Calculated properties

Q: What does r2SCAN meta-GGA give for a sheet of SnSe2?
A: The theoretical electronic band gap is 1.1 eV.

Task: estimate the r2SCAN meta-GGA result for TaGe (space group F-43m).
Answer: atomic volume 25 Å³/atom

Q: What does r2SCAN meta-GGA give for Cr2CoV6O18 (space group P-1)?
A: The maximum site-projected spin moment is 2.840 Bohr magnetons.

Task: estimate the DFT (PBE) result for MgZn3SnO6 (space group R3m) (+0.5% uniaxial strain along [1-100]).
Answer: avg. transverse strain ε_T -0.199 %